Computed values

- 2H-MoTe2 (P63/mmc) with S on 6.25% of the Te sites (1.6×10²¹ cm⁻³), bulk layered crystal, periodic array of neutral dopants, at the undoped r2SCAN+rVV10 lattice, no spin-orbit coupling: LAK on r2SCAN+rVV10 geometries (remark: not checked against measurements) energy of the conduction valley at K relative to the band edge in the undoped host 0.171 eV, energy separation of the K valence valley below the VBM in the pristine host 0.025 eV, shift on doping of the K hole-valley depth below the valence band maximum 0.103 eV
- amorphous In-Ga-Zn-O (In:Ga:Zn = 2:1:3), O atom (bonded to 1 In and 2 Ga; 3.27 Å from the defect) at interstitial H (charge -1; as a hydroxyl; nearest metals Zn at 2.4 Å, Ga at 2.4 Å, Zn at 2.4 Å, Zn at 2.7 Å and Ga at 3.1 Å): r2SCAN meta-GGA (remark: not checked against measurements; a learned potential made the glass; it may ionize in a larger cell; metals trap two of the electrons, and in HSE06 such forms are almost never as stable as charge +1; without the cell's charged background, about 0.2 eV higher per unit of positive charge; with the core hole its sign may differ) ΔE_B(O 1s, initial state) with respect to the pristine-film O average 0.21 eV, O 1s BE shift (initial state only, same atom, defective minus pristine) 0.12 eV
- clean Al(111) surface, Cl atom (bonded to Al of the surface) of reacted SiHCl3 (split into Cl2HSi (on Al) and Cl (on Al)), at a coverage of 0.91/nm²: RPBE ΔSCF on r2SCAN+rVV10 geometries (remark: not checked against measurements; other products may be lower) ΔBE(Cl 2p3/2) vs. Cl bonded to Si in SiHCl3(g) (adsorbate-free surface work function Φ added) -4.37 eV
- Ni2Al3 [P-3m1], interstitial P, another low site, P takes a site of Al and pushes that atom out, P next to 5 Ni and 4 Al, host Al displaced off the lattice sites, 0.19 Å from the nearest ideal Al site: PBEsol on rescaled r2SCAN geometries (remark: not checked against measurements) ΔE without ZPE vs. the lowest-energy r2SCAN site (P next to 6 Ni and 4 Al, host Al off-lattice) 0.19 eV